Calculated properties

Compound  Space group  Case  Method  Remark  Result
LuSBr  Pmmn  -  HSE06  -  calculated E_g (monolayer) 3.98 eV
CsVO₂(SeO₃)  P2₁  (100) slab, terminated by O over O and Se and, on the other side, terminated by O over O  r2SCAN  -  γ_avg 0.24 J/m^2; energy of occupied surface states above the valence band maximum 0.32 eV; tensile surface stress averaged over both faces and all in-plane directions 0.2 N/m
ZnGa₂Se₄  P4̄2m  Ga vacancy  HSE06  further charges may be stable  (+1/−1) defect level above the top of the valence band 1.18 eV; (+1/−1) defect level below the bottom of the conduction band 1.00 eV; (−1/−2) defect level above the top of the valence band 1.82 eV; (−1/−2) defect level below the bottom of the conduction band 0.35 eV; (−2/−3) defect level above the top of the valence band 1.89 eV; (−2/−3) defect level below the bottom of the conduction band 0.28 eV
(111̄)-oriented CrSnO₄ surface  P2₁/c  terminated by O over O and Cr₂Sn₂O₄, from the bulk band edges  r2SCAN  -  IP 6.02 eV
(001)-oriented CeFe₂Al₁₀ surface  Cmcm  terminated by Al over Al and Fe₂Al₂  r2SCAN  -  work function φ 4.19 eV
(011̄1)-oriented Sr₃RhTi₂O₉ surface  P3̄m1  terminated by RhTi₂O₆ over Sr₃O₃ and, on the other side, terminated by Sr₃O₃ over RhTi₂O₆  r2SCAN  -  γ_avg 1.27 J/m^2; tensile surface stress averaged over both faces and all in-plane directions 2.1 N/m
ScOCl  Pmmn  O vacancy  r2SCAN+rVV10 with HSE06 band edges  -  (−1/−2) defect level above the top of the valence band 5.80 eV; (−1/−2) defect level below the bottom of the conduction band 0.20 eV
Sr₂GaSiP  P2₁/m  Sr vacancy, Wyck. 2e, frac. coords [0.18, 0.25, 0.4]  DD-RSH-CAM  further charges may be stable  (+2/0) defect level above the top of the valence band 0.02 eV; (+2/0) defect level below the bottom of the conduction band 0.41 eV; (0/−2) defect level above the top of the valence band 0.36 eV; (0/−2) defect level below the bottom of the conduction band 0.06 eV
monoclinic ZrO2  P21/c  Sc on Zr's site next to a vacancy of O  HSE06  -  binding energy (E_F at midgap, positive if bound) 0.78 eV; binding energy (E_F at the CBM, positive if bound) -0.24 eV; binding energy (neutral defects, positive if bound) 3.88 eV
TaSeS  P3̄m1  -  r2SCAN+rVV10  -  spontaneous magnetization 0.14 T; spin polarization at E_F -42 %
(312)-oriented V₄Co₅Sb₅ surface  I4̄  terminated by Co over V₄Co₃Sb₄  r2SCAN  -  work function φ 4.43 eV
CaCd2Br6  C2/m  -  r2SCAN+rVV10  -  geometric thickness of one layer (without vdW radii) 3.21 angstrom; repeat distance per layer in the bulk 6.30 angstrom; d_min (interlayer, atom to atom) 3.82 angstrom
PtSeS  C2/m  -  r2SCAN+rVV10  -  ionisation energy I of the free-standing layer 6.21 eV; electron affinity (EA) of a single layer 4.54 eV; geometric thickness of one layer (without vdW radii) 2.79 angstrom; repeat distance per layer in the bulk 5.70 angstrom; d_min (interlayer, atom to atom) 3.61 angstrom
GeAs2O7  P-1  (110) surface, ending in half a plane of O over As, from the bulk band edges  r2SCAN  -  IP 9.85 eV
(100)-oriented Mn surface  P4₁32  terminated by 2 Mn over Mn  r2SCAN  -  direction-averaged surface stress (tensile positive) 0.5 N/m
Mg₃TeSe₂  Cc  native Se interstitial  r2SCAN+rVV10 with HSE06 band edges  -  zero-phonon line for hole capture in charge state -2 2.48 eV; lattice relaxation energy for hole capture by the -2 charge state 0.67 eV; average phonon energy for hole capture in charge state -2 22 meV; lower limit on the Huang–Rhys factor for hole capture by a center of charge -2 29.9; classical barrier for nonradiative hole capture in charge state -2 1.23 eV; PL band maximum ħω_max for radiative capture of a VBM hole in charge state -2 1.81 eV
MgO  Fm3̄m  interstitial Ni (Niᵢ) diffusion, rock-salt, neutral charge state  HSE06  -  3D migration energy barrier E_m 0.58 eV
(001)-oriented CoNi₃Si₄ surface  P2₁/m  terminated by Si over Ni, Ni, Si, Si and Co  r2SCAN  -  surface energy per unit area 1.94 J/m^2
(010)-oriented Sr₃Ca₃Au₄ surface  Amm2  terminated by Sr over SrCaAu₂ and, on the other side, terminated by Au over 2 Ca  r2SCAN  -  γ_avg 0.67 J/m^2; tensile surface stress averaged over both faces and all in-plane directions 0.8 N/m
Be2Te7Cl6  Pnnm  O on Cl's site, site 8h at 0.14 0.15 0.15  r2SCAN+rVV10 with HSE06 band edges  -  zero-phonon energy for electron capture at a centre of charge 0 1.11 eV; d_FC (electron capture, initial charge state 0) 0.34 eV; mean phonon energy ħω for electron capture at q = 0 42 meV; classical CC-diagram barrier to nonradiative electron trapping by a defect of charge 0 0.43 eV; vertical emission energy for radiative electron capture by the 0 state 0.77 eV; emission linewidth at 300 K for electron capture by the 0 charge state 0.34 eV
bixbyite Sc₂O₃  -  complex of N incorporated on the O sublattice and Zr incorporated on the Sc sublattice  r2SCAN  N_O–Zr_Sc(+5) has rearranged away from the named sites; N_O–Zr_Sc(+5) may not be converged  binding energy (N(O)⁺⁴ + Zr(Sc)⁺¹ -> (N(O)-Zr(Sc))⁺⁵, positive if bound) -1.17 eV
Ca4MgAu  F-43m  (100) surface, ending in half a plane of Ca over Ca  r2SCAN  -  work function φ 2.65 eV
(101)-oriented CH₃NH₃AsO₂·H₂O surface  P2₁  terminated by 2 H over O  r2SCAN+rVV10  -  direction-averaged surface stress (tensile positive) 0.1 N/m
(100)-oriented ZrFeSi surface  Pnma  terminated by Zr over Fe  r2SCAN  -  vertical relaxation of surface zirconium (negative towards the centre of the slab) -0.24 angstrom